| Compound | Case | Method | Remark | Intrinsic activation energy (relative to the adsorbed reactant) [eV] |
|---|---|---|---|---|
| hydroxylated (101) surface of α-cristobalite SiO2 with 4.9 single silanol groups nm⁻² | etch step (*O)3Si(OH) + HF(g) + HF(g) → (*O)3SiF + HF(g) + H2O(g) (HF replacing OH, with a second HF as the proton's relay), lateral cell area of 1.63 nm² | ωB97M-V//r2SCAN+rVV10 | r2SCAN+rVV10 missed its lab check on barriers | 1.03 |